Simulation summary

| compound | functional | remark | smallest bond length between P of the adsorbate and Ru of the surface [angstrom] | length of the P–P bond in the adsorbed state [angstrom] |
|---|---|---|---|---|
| P2 adsorbate on Ru(0001) | rev-vdW-DF2 | a pose with a barely broken bond is lower; some starts fell apart, so it may be short-lived | 2.27 | 2.21 |